{"formula": "C9H8S3", "sg": "P2_12_12_1, No. 19", "xc": "r2SCAN+rVV10", "shortest C–H distance [Å]": 1.08, "C–C nearest-neighbor distance [Å]": 1.39, "shortest C–S distance [Å]": 1.65}
{"formula": "Cs6BaBr8", "sg": "R-3", "xc": "r2SCAN+rVV10", "5p-projected electron count per Cs site in the occupied bands": 6.0, "band center ε_5p − E_VBM of occupied Cs states [eV]": -6.58, "5p-projected electron count per Ba site in the occupied bands": 6.0, "band center ε_5p − E_VBM of occupied Ba states [eV]": -11.06, "4p-projected electron count per Br site in the occupied bands": 5.8, "band center ε_4p − E_VBM of occupied Br states [eV]": -0.67}